First-principles data

Within DFT-r2SCAN, Y5Ga2Si2 [Cmce] is found to have an average Bader volume per Y atom of 17.4 Å3, an average Bader volume per Ga atom of 34.5 Å3 and an average Bader volume per Si atom of 30.5 Å3.
W6Mn6C [Fd-3m] was studied in DFT-r2SCAN, where its average Bader volume per W atom equals 15.7 Å3, its average Bader volume per Mn atom equals 10.8 Å3 and its average Bader volume per C atom equals 9.8 Å3.